Computed values

NpBaCs2O5 in Immm, #71 | r2SCAN+U | ΔE_f -2.69 eV per atom
BaLi2P4 in Fddd, #70 | r2SCAN | C44 13.7 GPa | C55 35.7 GPa | C66 39.4 GPa